First-principles data

* W₂Mo intermetallic in Cmme, No. 67, (110) facet, 5.1 Å thick film: GGA-PBEsol density of states within about 0.2 eV of the Fermi energy 1.011 states/eV per atom